{"compound": "Pd5Ge", "space_group": "C2/m", "method": "isotropic Eliashberg theory in r2SCAN", "Tc (iso. Eliashberg, r2SCAN) [K]": 0.0}
{"compound": "Mn2MoSi", "space_group": "#225", "method": "isotropic Eliashberg theory in r2SCAN", "Tc (iso. Eliashberg, r2SCAN) [K]": 0.0}